Simulation summary

PBEsol+SOC run on CoPtAg2Al4 in P4mm finished: magnetic moment = 0.07 μ_B/atom
MACE-MPA-0 (machine-learned potential) run on Pb3Si3C8 in R3m (remark: doubtful: it relaxed to a cell whose proportions differ from the given one's by over 8%) finished: lowest Γ-point phonon frequency excluding acoustic modes (imaginary reported as negative) = 23.51 cm⁻¹
HSE06+D3 run on C8H2Cl4O4 in C2/m, at 4.5 GPa finished: volume = 12.0 Å3/atom
PBEsol run on Y4GeBiSe2 in Imma, Imma order with 46% unlike pairs finished: density of states within about 0.4 eV of the Fermi energy = 0.288 states/eV per atom, ΔE relative to the P2/m configuration = 0.717 meV per atom
PET-MAD-S 1.6+D3(BJ) (machine-learned potential) run on C6H8N2 in P21/c, at 6 GPa (remark: without LO-TO splitting) finished: ω_max(Γ) = 3190 cm⁻¹
r²SCAN run on Cd4S2SeTe in P3m1, -3% uniaxial strain along [0001], other dimensions held finished: lowest Γ-point phonon frequency excluding acoustic modes (imaginary reported as negative) = 21.74 cm⁻¹
mBEEF run on K2CdTiO4 in I-4 (remark: doubtful: it includes the strain energy of another functional's geometry) finished: E_f = -2.31 eV/atom
PBEsol run on PdPt2NiGe2 in P3m1 finished: volume = 14.7 Å3/atom
HSE06+D3 run on ZrTiSnS6 in R-3, R-3 order with 0% unlike pairs finished: calculated electronic band gap = 1.31 eV
LDA run on body-centered cubic vanadium metal, +2.25% uniaxial strain along [111], other dimensions held finished: density of states within about 0.2 eV of the Fermi energy = 1.758 states/eV per atom, mean magnitude of the group velocity on the Fermi surface = 4.031 10⁵ m/s, energy relative to the unstrained structure = 4.469 meV per atom, uniaxial stress (tension positive) = 5.020 GPa
r2SCAN+D3(BJ) run on Al2SeSCl2 in Pm, +2.4% uniaxial strain along [010], other dimensions held finished: effective mass of electrons = 0.40 m₀
MACE-MPA-0 (machine-learned potential) run on Co5Pb in Cmmm finished: volume = 13.1 Å3/atom